Simulation summary

- Li2Be2PBi (P4mm): PET-OMat-S (machine-learned potential) (remark: without LO-TO splitting) maximum zone-center phonon frequency (no LO-TO splitting) 485 cm-1
- In3Ga3AlAs7 (R3m, #160): PBEsol (remark: without LO-TO splitting) maximum zone-center phonon frequency (no LO-TO splitting) 359 cm-1